PBE predicts that ScNi$_{4}$Ge$_{2}$ (No. 136) has an enthalpy of formation of -0.5 eV/atom.